Computed values

- tetragonal BaTiO3 (P4mm), point defect Y(Ti): HSE06 (remark: the perfect host is probably unstable at 0 K) d_min(Y–O), q = +1 2.15 angstrom, yttrium displacement from the lattice site in the +1 charge state 0.08 angstrom